Simulation summary

Formula, Space group, Method, Remark, net magnetization [μ_B/atom]
TlHgPd2, "Fm-3m, no. 225", PBEsol, -, 0.00
SnS2, "C2/m, no. 12", HSE06+D3, -, 0.00
ZrSeS, "P3m1, no. 156", r2SCAN+rVV10, -, 0.00
ZnBN, "R-3m, no. 166", r2SCAN+rVV10, -, 0.00
CdAgTeI, "R3m, no. 160", r2SCAN+rVV10, -, 0.00
Al5Sc4Ca3, "P4/mmm, no. 123", r2SCAN, -, 0.00
CdLiBSe3, "Cc, no. 9", r2SCAN+rVV10, -, 0.00
Tl4TiO4, I41/a, r2SCAN, -, 0.00
rhombohedral UCdO4, -, r2SCAN+U, -, 0.00
InNaGeTe4, "I-4, no. 82", r2SCAN+rVV10, -, 0.00
spinel CdAl2O4, Fd-3m, r2SCAN, -, 0.00
BaPtP, P-6m2, r2SCAN, -, 0.00
Zr3Sc2Si3, "P63/mcm, no. 193", PBEsol, -, 0.00
CaMgSn2, P4/mmm, PBEsol, -, 0.00
RbGeBr3, "P21, no. 4", r2SCAN+rVV10, -, 0.00
TiMg2SiO6, "R-3, no. 148", r2SCAN, -, 0.00
Sn3In2Te4, "P-3m1, no. 164", r2SCAN, -, 0.00
LiMgCdIn, I4/mmm, r2SCAN, -, 0.00
PtZrP, "Pnma, no. 62", PBEsol, -, 0.00
K2P2O5F2, "C2/c, no. 15", r2SCAN+rVV10, -, 0.00
PaSb2, "P4/nmm, no. 129", r2SCAN, -, 0.00
BiCe2N2, "I4/mmm, no. 139", r2SCAN, -, 0.00
IrSc2Li, "Fm-3m, no. 225", r2SCAN, -, 0.00
HfTe4, "P4/nmm, no. 129", rev-vdW-DF2, -, 0.00
kagome FeSn, P6/mmm, r2SCAN, -, 1.20
NbBaO2N, "P31, no. 144", r2SCAN, -, 0.00
Cs4O, I-43m, r2SCAN, -, 0.00
SnEuBr4, "R-3m, no. 166", r2SCAN+rVV10, the magnetic order is undecided, 1.17
inverse perovskite Sr3GeO, "Pnma, no. 62", HSE06, -, 0.00
Sn2BF6Br, "P1, no. 1", r2SCAN+rVV10, -, 0.00
TcTi3H4, "P4/mmm, no. 123", r2SCAN, -, 0.00
PbNbS2, P63/mmc, r2SCAN+rVV10, -, 0.00